First-principles data

Q: What does HSE06+D3(BJ) give for an O vacancy near the interface of amorphous HfO2 on monolayer WSe2 (5.0 Å into the amorphous HfO2 from interface 2, at a site bonded to 3 Hf) (remark: one site in one model; one charge is only metastable; the defect moves or rebonds away from this site; a lower structure may be missing; this method missed its lab check; includes rebonding)?
A: The vertical level above valence band of monolayer WSe2 (charge +1 to +2) is 0.44 eV and the mass-weighted atomic displacement on charge capture or emission, ΔQ (+2/+1) is 13.1 amu^½ Å.